Simulation summary

formula & symmetry & theory & computed smallest valence-to-conduction band gap at the same k-point [eV] \\
\hline
Pb$_{4}$CdTe$_{5}$ & P$\bar{6}$m2, no. 187 & HSEsol & 1.063 \\